DFT results

Compound & Symmetry & Theory & Theoretical density [g/cm^3] & Energy above the lowest-energy combination of other phases [meV/atom] & Atomisation energy per atom [eV per atom] \\
\hline
BiKP2Se6 & P2_1 & r2SCAN+rVV10 & 4.82 & -28 & 3.17 \\